Calculated properties

Formula, Symmetry, System, Method, Remark, Smallest-magnitude principal value of the ²⁹Si hyperfine tensor [MHz], ²⁹Si principal hyperfine coupling constant (intermediate in magnitude) [MHz], Largest-magnitude principal component of A(²⁹Si) [MHz]
diamond cubic Si, Fd-3m, "Pt on Si's site next to Se on Si's site, charge 0, spin 1, about C3v symmetry, nucleus: Si with 4 Si at 2.36 Å, 5.94 Å from the atom with the most spin, mean of 6 alike", HSE06, "the ground state is unsure; sensitive to the k-mesh; rough, as it's sensitive to the k-mesh; the isotropic part lacks core polarization", -16.4, -16.8, -23.1
4H-SiC, -, "defect pair of substitutional vanadium on the Si site and substitutional Sc on the Si site, 4H polytype, charge +1, spin 1/2, on the quasi-cubic site of Si and the quasi-cubic site of Si, about C1 symmetry, nucleus: Si with 4 C at 1.86 to 1.88 Å, 1.86 Å from the atom with the most spin", HSE06, the isotropic part lacks core polarization, 28.0, 29.7, 31.3